Computed values

At the DFT (r2SCAN) level, PdTi<sub>4</sub>Te<sub>8</sub> (P-3m1, #164) shows a ΔE<sub>f</sub> of -0.7 eV per atom.

At the DFT (r2SCAN) level, Sc<sub>3</sub>SiB<sub>6</sub> (Cmcm, #63) shows a ΔE<sub>f</sub> of -0.7 eV per atom.

At the r2SCAN+D4 level, Fr<sub>3</sub>SbTe<sub>3</sub> (R3m, #160) shows a ΔE<sub>f</sub> of -0.9 eV per atom.

At the DFT (r2SCAN) level, Pd<sub>11</sub>Ag<sub>24</sub>Sb (Cm, #8) shows a ΔE<sub>f</sub> of -0.1 eV per atom.

According to DFT (r2SCAN), K<sub>2</sub>HfO<sub>3</sub> (P6<sub>3</sub>/mcm, #193) has a ΔE<sub>f</sub> of -2.7 eV per atom.

At the DFT (r2SCAN) level, Tl<sub>2</sub>Th<sub>2</sub>O<sub>5</sub> (C2/m, #12) shows a ΔE<sub>f</sub> of -2.8 eV per atom.

At the hybrid DFT (HSE06) level, ordered Cd<sub>0.5</sub>Zn<sub>0.5</sub>S (P-4m2, #115) shows a ΔE<sub>f</sub> of -0.9 eV per atom.

According to DFT (r2SCAN), Ta4Ga2C3 (P-3m1) has a ΔE<sub>f</sub> of -0.6 eV per atom.

According to r2SCAN+U, CePt<sub>2</sub>O<sub>4</sub> (I4<sub>1</sub>/a, #88) has a ΔE<sub>f</sub> of -1.9 eV per atom.

At the r2SCAN+rVV10 level, Cu<sub>2</sub>CdGeTeSe<sub>3</sub> (Cm, #8) shows a ΔE<sub>f</sub> of -0.3 eV per atom.

At the DFT (r2SCAN) level, Cu<sub>7</sub>Se<sub>4</sub> (Pnma, #62) shows a ΔE<sub>f</sub> of -0.1 eV per atom.

According to DFT (r2SCAN), NiPt<sub>2</sub>Te<sub>2</sub> (R-3m, #166) has a ΔE<sub>f</sub> of -0.2 eV per atom.

According to DFT (r2SCAN), Ta<sub>2</sub>WPt (P4/nmm, #129) has a ΔE<sub>f</sub> of -0.4 eV per atom.

At the DFT (r2SCAN) level, AuReO<sub>4</sub> (Cmcm, #63) shows a ΔE<sub>f</sub> of -1.2 eV per atom.

At the DFT (r2SCAN) level, VNi<sub>12</sub>CuZn<sub>2</sub> (I4/mmm, #139) shows a ΔE<sub>f</sub> of -0.1 eV per atom.

According to DFT (r2SCAN), BaLaCuO2(BO3) (P4bm) has a ΔE<sub>f</sub> of -2.7 eV per atom.